{"compound": "Li3Nb4O12", "space_group": "No. 1", "method": "r2SCAN+rVV10", "shear modulus [GPa]": 62, "Young's modulus [GPa]": 154}
{"compound": "Sc3O", "space_group": "No. 193", "method": "DFT (r2SCAN)", "energy of formation [eV per atom]": -1.57}
{"compound": "Ta48CrSi15", "space_group": "No. 1", "method": "DFT (r2SCAN)", "shear modulus [GPa]": 92, "Young's modulus [GPa]": 242}
{"compound": "ZrZn2Al", "space_group": "No. 123", "system": "(111) face", "method": "DFT (r2SCAN)", "work function [eV]": 3.92}
{"compound": "CdSb2O4", "space_group": "No. 135", "method": "DFT (r2SCAN)", "bulk modulus [GPa]": 43}
{"compound": "BaNiP", "space_group": "P63/mmc", "method": "DFT (r2SCAN)", "bulk modulus [GPa]": 74}
{"compound": "HfAs2 (hafnium diarsenide)", "space_group": "No. 129", "method": "DFT (r2SCAN)", "density [g/cm³]": 9.66, "energy above competing phases [meV/atom]": 22, "cohesive energy [eV/atom]": 4.88, "states at Fermi level [per eV per atom]": 0.34}
{"compound": "Sr4YBiSe4", "space_group": "No. 87", "method": "DFT (r2SCAN)", "volume [Å³ per atom]": 31.1}